First-principles data

Calculations on gold diffusing interstitially in cubic Y<sub>2</sub>O<sub>3</sub> (path: the lowest for long-range travel, charge -1) with r2SCAN (remark: a rival form or path lies close; not checked against measurements) yield a lowest principal value of the migration dipole tensor, P<sub>saddle</sub> − ⟨P<sub>ground</sub>⟩ with the ground state averaged over its orientations (positive when it dilates the lattice) of -9.1 eV, an intermediate principal component of the activation elastic dipole, saddle point minus orientation-averaged ground state (positive if it expands the crystal) of -3.7 eV and a ΔP<sub>max</sub>, largest principal elastic dipole of the transition state after subtracting the orientation-averaged ground-state dipole (positive for dilatation of the crystal) of 5.0 eV.